formula & symmetry & case & method & remark & result \\
\hline
tetragonal CaCdGa3 & I-4m2 & - & PET-MAD-S 1.6 (machine-learned potential) & - & wavenumber of the lowest-lying optical phonon at the Brillouin zone centre (negative if imaginary) 55.20 cm⁻¹ \\
VCrIr3Mn3 & P-6m2 & -1% uniaxial strain along [11-20] & PBEsol & without LO-TO splitting & ω_max(Γ) 296 cm⁻¹ \\